First-principles data

With DFT (PBEsol), we obtain for B in hcp Ru at the symmetric tilt grain boundary with boundary plane (11-23) and rotation axis [1-100] (Γ = 1/0.83 atoms/nm²) (remark: the same calculation in r2SCAN missed its lab check) a segregation energy from interstitial solution in bulk ruthenium to the energetically most favourable site (negative if bound) of -2.26 eV.